Calculated properties

At the optPBE-vdW level, Ir$_{2}$ZrSSe$_{5}$ [Cm, monoclinic] shows a density of states within about 0.2 eV of the Fermi level of 0.501 states/eV per atom. According to PET-MAD-S 1.6 (machine-learned potential), GaInSc$_{2}$N$_{4}$ [P4mm, tetragonal] has a formation energy of -1.1 eV per atom. According to vdW-DF3-opt1, SnGe4C7 [P3m1] has a theoretical band gap of 0.0 eV. According to PET-MAD-S 1.6 (machine-learned potential), WZn$_{3}$N$_{4}$ [I$\bar{4}$2m, tetragonal] has a volume of 12 Å³ per atom. At the PET-OMAD-S (machine-learned potential) level, pyroxene-type GaBiO$_{3}$ (uniaxial strain ∥ [001]: -1.2%) shows a volume of 14 Å³ per atom. According to LDA, Zr8LiPdAg2 [I4/mmm] (+1.5% shear strain between [100] and [001]) has a density of states within about 0.4 eV of the Fermi level of 0.787 states/eV per atom. According to PBEsol, BiIn$_{2}$SbS$_{6}$ [Pmn2$_{1}$, orthorhombic] (+1.5% biaxial strain parallel to (100), zero out-of-plane strain) has a lowest optical phonon at the zone centre (negative if imaginary) of 19.82 cm⁻¹. At the rVV10 level, ZnAgRbS$_{2}$ [C2/c, monoclinic] shows an electron effective mass of 0.17 electron masses.